Computed values

compound; space group; method; incompressibility [GPa]
Mg2VTaN4; P2/m; SevenNet-0 (machine-learned potential); 196
CdGeBr4; C2/m; r²SCAN+rVV10; 20